Calculated properties

Crystal & Symmetry & Case & Method & Remark & Result \\
\hline
TiSiO4 & Cmmm, orthorhombic & - & HSE & - & calculated electronic band gap 2.65 eV \\
PbHgSe2 & R3m & - & LDA & - & enthalpy of formation -0.25 eV per atom \\
AlGa3O6 & R3, rhombohedral & - & SevenNet-l3i5+D3(BJ) (machine-learned potential) & - & enthalpy of formation -2.20 eV per atom \\
Cu2AgTi & Fm-3m, cubic & - & PET-OMat-S (machine-learned potential) & - & enthalpy of formation 0.00 eV per atom \\
GaInPAs & R3m, rhombohedral & - & B3LYP & - & calculated electronic band gap 1.07 eV \\
C40 CrSi2 & - & (0001) biaxial strain, ε = -1.5% & GGA-PBE & - & total energy per atom referenced to zero strain 7.681 meV atom⁻¹; ⟨σ∥⟩ (tension positive) -6.761 GPa \\
Ga3TeSe2 & Cm & -2.4% biaxial strain in the (001) plane & PBE+D3(BJ) & doubtful & CBM effective mass 0.26 mₑ \\
CuTi & Pmma, orthorhombic & - & GGA-PBEsol & - & density of electronic states g(E) within roughly 0.2 eV on either side of the Fermi level 1.278 states/eV per atom; ⟨vF⟩ 2.333 10⁵ m/s; maximum site-projected spin moment 0.000 μB \\